Within DFT (r2SCAN), magnesium diffusion via vacancies in VN in P-6m2 (substitutional on the V site, paired with a V vacancy, chemical potentials limited by the elemental phases or spontaneous vacancy formation, competing compounds neglected) (remark: this method missed its lab check; a structure wasn't relaxed in its final electronic state; diffusion in real samples may be far faster) is found to have an activation energy of diffusion with equilibrium vacancies (V-rich) of 6.62 eV and an activation energy of diffusion with equilibrium vacancies (N-rich) of 3.91 eV.